Computed values

Y₆CP₂S₃ [No. 12] by MACE-MPA-0 (machine-learned potential) -> formation energy from the elements -1.70 eV/atom